Computed values

## YUO4 in #141
LDA+U results
remark: doubtful
electronic density of states near the Fermi level (within about 0.4 eV): 0.034 states/eV per atom
spin polarisation near the Fermi level: 97.69 %

## Zr3Ti2Ir3 in #193, neutral vacant iridium site, 32-atom supercell, referenced to the pure elements
HSE06 results
remark: doubtful: it includes the strain energy of another functional's geometry
E_form: 3.96 eV

## LiTiNO in #59, neutral vacant nitrogen site, 32-atom supercell, referenced to the pure elements
r2SCAN results
remark: doubtful: it includes the strain energy of another functional's geometry
E_form: 3.11 eV

## Mn3Al2B2 in #65
PBEsol results
remark: doubtful
ΔEf: -0.45 eV atom⁻¹

## Heusler NbCo2Al, germanium substitutional on aluminum, 1-in-8 replacement
optB88-vdW results
electronic density of states near the Fermi level (within about 0.4 eV): 0.552 states/eV per atom
total magnetic moment per cell: 17.08 μB
largest atomic spin magnetic moment: 1.053 μB

## NiAg2Al5 in #160
EAM (force field) results
remark: without LO-TO splitting
highest Γ-point phonon frequency: 290 cm-1

## NbMo2Pt in #40
MACE-MPA-0 (machine-learned potential) results
remark: without LO-TO splitting
highest Γ-point phonon frequency: 190 cm-1

## Ru2Rh3CoAl6 in #139
LAK results
remark: doubtful
electronic density of states near the Fermi level (within about 0.4 eV): 0.243 states/eV per atom

## Al3B2P4As in Cm, (010) surface, 3.6 Å film
r2SCAN+D3(BJ) results
theoretical VBM–CBM gap: 1.96 eV

## (010) VHf3NbC5 surface in #44, 6.7 Å thin film
r2SCAN results
work function φ: 3.66 eV

## In5GaN4Sb2 in #8, arsenic substitutional on nitrogen (site 3 of 4), doped with 25% arsenic
r2SCAN results
electronic density of states near the Fermi level (within about 0.4 eV): 0.141 states/eV per atom

## PtPd3Te8 in #164
PBEsol results
bulk modulus B: 70 GPa